First-principles data

rutile SnO2 (P42/mnm), Ni on Sn's site, charge +1, spin 1/2, about C2v symmetry by HSE06 => N↑ − N↓ summed over all Ni atoms -0.02 electrons, N↑ − N↓ summed over all O atoms 1.04 electrons, N↑ − N↓ summed over all Sn atoms -0.01 electrons